First-principles data

formula & symmetry & case & functional & remark & result \\
\hline
GaN & - & Ta interstitial defect ($\mathrm{Ta_{i}}$), net magnetization 1 μB (q = +4), 0 μB (q = +3), metastable geometry for q = +3 & DD-r²SCAN + one-dimensional multiphonon theory with HSE06 coupling & the same atoms are lower as another defect; an unsure charge correction; the repulsion is overstated; such values missed their lab check badly, and real capture can be far faster & hole capture cross-section σ$_p$ at room temperature via direct multiphonon emission, defect charge q = +3 before capture 1.8e-20 cm² \\
corundum (Al$_2$O$_3$) & - & Pt atom occupying an Al lattice site ($\mathrm{Pt_{Al}}$), net magnetization 1 μB (q = 0), 2 μB (q = -1) & r²SCAN + one-dimensional multiphonon theory with HSE06 coupling & other routes probably dominate; depends on where the coupling is taken; such values missed their lab check badly, and real capture can be far faster & direct nonradiative multiphonon electron capture cross section at room temperature, initial charge state 0 6e-20 cm² \\
monoclinic ZnGaInO$_4$ & P2/m & pair made of a Sn atom occupying a Ga lattice site and Zn on the Ga site ($\mathrm{Sn_{Ga}}$–$\mathrm{Zn_{Ga}}$), ordered-cation model, N↑ − N↓ equivalent to 1 μB at q = +1 and 0 μB at q = 0 & DD-r²SCAN + one-dimensional multiphonon theory with HSE06 coupling & from an extrapolated curve; near or past the s-wave limit, so it only shows fast capture; such values missed their lab check badly, and real capture can be far faster & hole capture cross-section σ$_p$ at room temperature via direct multiphonon emission, defect charge q = 0 before capture 5.7e-14 cm² \\
GaAs & - & pair made of a N atom occupying an As lattice site and a H interstitial defect ($\mathrm{N_{As}}$–$\mathrm{H_{i}}$), net magnetization 0 μB (q = +1), 1 μB (q = 0) & HISS + one-dimensional multiphonon theory with HSE06 coupling & such values missed their lab check badly, and real capture can be far faster & hole capture cross-section σ$_p$ at room temperature via direct multiphonon emission, defect charge q = 0 before capture 1.8e-19 cm² \\
ZnO & - & pair made of an Ag atom occupying a Zn lattice site and an O vacancy ($\mathrm{Ag_{Zn}}$–$\mathrm{V_{O}}$), net magnetization 1 μB (q = 0), 0 μB (q = -1) & DD-r²SCAN + one-dimensional multiphonon theory with HSE06 coupling & one charge is never the lowest (negative U); other routes probably dominate; such values missed their lab check badly, and real capture can be far faster & hole capture cross-section σ$_p$ at room temperature via direct multiphonon emission, defect charge q = -1 before capture 4.6e-22 cm² \\
rutile TiO2 & P42/mnm & Au on Ti's site, net spin 1 μB at charge 0 and 0 μB at charge -1, in a metastable form at charge 0 and -1 & HSE06 + one-dimensional multiphonon theory & one charge is never the lowest (negative U); depends on the cell's size; a lower state was found; such values missed their lab check badly, and real capture can be far faster & direct nonradiative multiphonon electron capture cross section at room temperature, initial charge state 0 2.3e-18 cm²; direct nonradiative multiphonon electron capture cross section at T = 150 K, initial charge state 0 1.7e-18 cm²; direct nonradiative multiphonon electron capture cross section at T = 450 K, initial charge state 0 4.1e-18 cm²; electron trapping coefficient at room temperature via direct multiphonon emission, trap charge state 0 prior to capture 2.9e-11 cm³/s; E$_σ$ for electron capture near 300 K, initial charge state q = 0 0.03 eV \\
4H-SiC & P6$_3$mc & pair made of an As atom occupying a Si lattice site and a vanadium atom occupying a Si lattice site, hk configuration on Si sites, total magnetic moment 0 μ_B for q = +2 and 1 μ_B for q = +1 & DD-r²SCAN + one-dimensional multiphonon theory with HSE06 coupling & the pair isn't bound at some charges; other routes probably dominate; such values missed their lab check badly, and real capture can be far faster & hole capture cross-section σ$_p$ at room temperature via direct multiphonon emission, defect charge q = +1 before capture 1e-20 cm² \\
m-HfO$_2$ & - & pair made of a C atom occupying an O lattice site and a La atom occupying a Hf lattice site ($\mathrm{C_{O}}$–$\mathrm{La_{Hf}}$), O site in a shell of 3 Hf, mean radius 2.08 Å, charge states +3 and +2 with net moments of 0 μB and 1 μB respectively & r²SCAN + one-dimensional multiphonon theory with HSE06 coupling & it has rearranged away from the named sites; from an extrapolated curve; other routes probably dominate; depends on where the coupling is taken; such values missed their lab check badly, and real capture can be far faster & direct nonradiative multiphonon electron capture cross section at room temperature, initial charge state +3 2.5e-20 cm² \\
cubic Y$_2$O$_3$ & Ia$\bar{3}$ & Fe atom occupying an Y lattice site ($\mathrm{Fe_{Y}}$), Y site in a shell of 6 O, mean radius 2.28 Å, charge states 0 and -1 with net moments of 5 μB and 4 μB respectively & r²SCAN + one-dimensional multiphonon theory with HSE06 coupling & the host also self-traps holes; other routes probably dominate; depends on where the coupling is taken; such values missed their lab check badly, and real capture can be far faster & hole capture cross-section σ$_p$ at room temperature via direct multiphonon emission, defect charge q = -1 before capture 1.1e-21 cm² \\
HfZrO4 & Pc & Fe on Hf's site, net spin 6 μB at charge 0 and 5 μB at charge -1 & DD-r²SCAN + one-dimensional multiphonon theory with HSE06 coupling & the same atoms are lower as another defect; the spin is unsure; the carrier changes its orbital on the way; the host also self-traps holes; from an extrapolated curve; near or past the s-wave limit, so it only shows fast capture; such values missed their lab check badly, and real capture can be far faster & hole capture cross-section σ$_p$ at room temperature via direct multiphonon emission, defect charge q = -1 before capture 4.5e-13 cm² \\
beta-Ga2O3 & C2/m & Mo on Ga's site, on the Ga site with 6 O neighbours at a mean 2.00 Å, net spin 2 μB at charge +1 and 3 μB at charge 0 & r²SCAN + one-dimensional multiphonon theory with HSE06 coupling & the host also self-traps holes; from an extrapolated curve; other routes probably dominate; such values missed their lab check badly, and real capture can be far faster & hole capture cross-section σ$_p$ at room temperature via direct multiphonon emission, defect charge q = 0 before capture 5.2e-22 cm² \\
cubic In$_2$O$_3$ & - & Co atom occupying an In lattice site ($\mathrm{Co_{In}}$), In site in a shell of 6 O, mean radius 2.18 Å, charge states 0 and -1 with net moments of 4 μB and 3 μB respectively & DD-r²SCAN + one-dimensional multiphonon theory with HSE06 coupling & the carrier changes its orbital on the way; a real capture probably passes through an excited state; the host also self-traps holes; from an extrapolated curve; other routes probably dominate; such values missed their lab check badly, and real capture can be far faster & hole capture cross-section σ$_p$ at room temperature via direct multiphonon emission, defect charge q = -1 before capture 1.9e-18 cm² \\
AlN & - & Al self-interstitial ($\mathrm{Al_{i}}$), net magnetization 0 μB (q = +1), 1 μB (q = 0) & DD-r²SCAN + one-dimensional multiphonon theory with HSE06 coupling & other routes probably dominate; such values missed their lab check badly, and real capture can be far faster & direct nonradiative multiphonon electron capture cross section at room temperature, initial charge state +1 3.1e-15 cm² \\
hexagonal La$_2$O$_3$ & P$\bar{3}$m1 & vanadium atom occupying a La lattice site, net magnetization 1 μB (q = +1), 2 μB (q = 0) & r²SCAN + one-dimensional multiphonon theory with HSE06 coupling & from an extrapolated curve; other routes probably dominate; depends on where the coupling is taken; such values missed their lab check badly, and real capture can be far faster & direct nonradiative multiphonon electron capture cross section at room temperature, initial charge state +1 1.8e-14 cm² \\
zircon-type HfSiO$_4$ & - & vanadium atom occupying a Hf lattice site, net magnetization 0 μB (q = +1), 1 μB (q = 0) & DD-r²SCAN + one-dimensional multiphonon theory with HSE06 coupling & such values missed their lab check badly, and real capture can be far faster & hole capture cross-section σ$_p$ at room temperature via direct multiphonon emission, defect charge q = 0 before capture 3.4e-17 cm² \\
Si & - & pair made of C at a substitutional site and a Cl interstitial defect ($\mathrm{C_{Si}}$–$\mathrm{Cl_{i}}$), net magnetization 1 μB (q = 0), 0 μB (q = -1), metastable geometry for q = -1 & HISS + one-dimensional multiphonon theory with HSE06 coupling & one charge would lose its carrier to a band; such values missed their lab check badly, and real capture can be far faster & direct nonradiative multiphonon electron capture cross section at room temperature, initial charge state 0 2.3e-16 cm² \\
low quartz (SiO$_2$) & - & pair made of an As atom occupying a Si lattice site and a Zr atom occupying a Si lattice site ($\mathrm{As_{Si}}$–$\mathrm{Zr_{Si}}$), net magnetization 1 μB (q = 0), 0 μB (q = -1) & r²SCAN + one-dimensional multiphonon theory with HSE06 coupling & one charge is never the lowest (negative U); such values missed their lab check badly, and real capture can be far faster & direct nonradiative multiphonon electron capture cross section at room temperature, initial charge state 0 6.7e-19 cm² \\
zinc-blende SiGe & F-43m & Ag on Si's site, an ordered alloy, net spin 2 μB at charge -1 and 1 μB at charge -2 & r²SCAN + one-dimensional multiphonon theory with HSE06 coupling & the spin is unsure; such values missed their lab check badly, and real capture can be far faster & direct nonradiative multiphonon electron capture cross section at room temperature, initial charge state -1 3.4e-19 cm² \\
diamond-cubic Ge & Fd-3m & In on Ge's site next to a vacancy of Ge, net spin 1 μB at charge 0 and 0 μB at charge -1 & HISS + one-dimensional multiphonon theory with HSE06 coupling & it has rearranged away from the named sites; the spin is unsure; from an extrapolated curve; other routes probably dominate; such values missed their lab check badly, and real capture can be far faster & hole capture cross-section σ$_p$ at room temperature via direct multiphonon emission, defect charge q = -1 before capture 5.8e-19 cm² \\